Computed values

Compound; Space group; Functional; Remark; Formation energy referenced to the P4mm phases of Ti2Rh5Cu2Al5 and Nb2Rh5Cu2Al5 [meV/atom]
TiNbRh5Cu2Al5; P4mm; GGA-PBE; doubtful: it includes the strain energy of another functional's geometry; 4.072